Calculated properties

Calculations on tetrakis(dimethylamido)hafnium adsorbed on a full inhibitor layer of butanethiol (bound by BuSH + OH* → C4H9S* + H2O; 5.2 per nm²) on a-InGaZnO4 with a surface OH coverage of 6.9 per nm² (supercell area of 1.16 nm²) with r2SCAN+rVV10 (remark: one patch of a glass that a learned potential made; the slab has a lower form) yield a d_min(Hf_molecule–H_inhibitor) of 3.23 angstrom, a precursor Hf height above the top non-hydrogen atom of the undisturbed layer of 2.1 angstrom and a Bader charge of the adsorbate of 0.02 e.
With r2SCAN+rVV10, we obtain for the band of the O-H stretch of OH bonded to Hf and Si (one mode per cell) at the reacting site after the step O-H* + Hf(OMe)4 → O-Hf(OMe)3* + MeOH on (101) surface of α-cristobalite SiO2 with 4.9 Q³ silanols/nm² (simulation cell of 1.6 nm²) (remark: not checked against measurements; the product may have lower forms) a surface-normal component of the infrared intensity per cell of 16 km/mol.
Calculations on F–P bond scission of PF* to F* + P* over Ir(111) with harmonic transition-state theory on RPBE//rev-vdW-DF2 yield a base-10 logarithm of the forward reaction rate constant in s⁻¹ at 200 °C of 1.5, a base-10 logarithm of the forward reaction rate constant in s⁻¹ at 300 °C of 3.5, a base-10 logarithm of the forward reaction rate constant in s⁻¹ at 400 °C of 4.9 and a log10 of the site-normalized backward rate constant in s⁻¹ at unit coverages, 300 °C of 8.7.
With RPBE//rev-vdW-DF2, we obtain for the reaction cyclo[C(CCHO)CCHCHCH]* → cyclo[C(CCO)CCHCHCH]* + H* on Rh(211) an activation energy (Ea) relative to the adsorbed reactant state of 0.74 eV.
Calculations on the point defect V_Si in silicon (charge +1, spin 1/2, about D2d symmetry, nucleus: Si with 4 Si at 2.35 to 2.41 Å, 2.39 Å from the atom with the most spin, mean of 4 alike) with DD-PBE0 on HSE06 geometries (remark: the ground state is unsure; may not be the lowest state of this charge; not fully relaxed; not the lowest state that a search found; the isotropic part lacks core polarization) yield an isotropic hyperfine interaction with the ²⁹Si nucleus of 2.71 MHz and a silicon-29 dipolar hyperfine coupling constant (A∥ − A_iso)/2 of 0.59 MHz.
Calculations on the reaction ring-C6* → chain-C6* on Al/Sc-terminated Al3Sc(111) (chain-C6: a chain of bare carbon atoms, ring-C6: a ring of bare carbon atoms) with rev-vdW-DF2 (remark: this method missed its lab check) yield an activation energy (Ea) relative to the adsorbed reactant state of 1.44 eV.
With RPBE//rev-vdW-DF2, we obtain for SiCl3I* → SiCl2I* + Cl* on the Si-terminated (10-11) surface of hexagonal MoSi2 (remark: the surface itself rearranges; the reactant is unbound in this method, so this means little) an activation energy (Ea) relative to the adsorbed reactant state of 1.26 eV.
Calculations on gas-phase MoO2Cl fragmenting into MoOCl and atomic oxygen with ωB97M-V//ωB97X-D3(BJ) (remark: not checked against measurements) yield a bond cleavage energy at 0 K of 6.05 eV.
Calculations on aqueous H2O2 oxidation of the Si-C bond in a Si(OH)3-CH3 cluster representing low-k SiCOH (1 M etchant, +3 explicit H2O, multi-step oxidation) with ωB97M-V/C-PCM//B3LYP-D4 (remark: this method missed its lab check; probably too high, as this functional overestimates saddles with a long O-O bond) yield a Gibbs energy of the second transition state relative to the separated reactants (C-O forms, Si-C breaks and O-O breaks, 25 °C) of 175.6 kJ/mol.
Calculations on a pair of neutral Ti and Lu atoms in vacuum (lowest state identified, atoms colliding head-on, vs. initial relative kinetic energy) with scalar-relativistic Hartree-Fock (remark: not checked against measurements) yield a r_min(E = 3000 eV) of 0.4387 angstrom.
With r2SCAN + T-matrix and Boltzmann transport, we obtain for the point defect P_Ge in tetragonal germanium dioxide (net charge +1 per defect, number density 1 x 10^20/cm^3, scattering by free charge carriers excluded) (remark: this method missed its lab check on dopants that give free carriers; the defect's scattering is probably a little low) an average phonon-defect relaxation rate 1/τ at 1.5 THz, force-constant change only of 0.12 ns⁻¹, an average phonon-defect relaxation rate 1/τ at 2 THz, force-constant change only of 0.38 ns⁻¹, an average phonon-defect relaxation rate 1/τ at 3 THz, force-constant change only of 2.4 ns⁻¹, an average phonon-defect relaxation rate 1/τ at 4 THz, force-constant change only of 12 ns⁻¹, an average phonon-defect relaxation rate 1/τ at 6 THz, force-constant change only of 58 ns⁻¹ and an average phonon-defect relaxation rate 1/τ at 8 THz, force-constant change only of 63 ns⁻¹.
Calculations on interstitial Si diffusion in tungsten carbide (P-6m2, No. 187) with HSE06 on r2SCAN geometries (remark: not checked against measurements; a hybrid on so coarse a k-mesh is unreliable in a metal) yield a barrier to migration parallel to the (001) plane of 2.94 eV.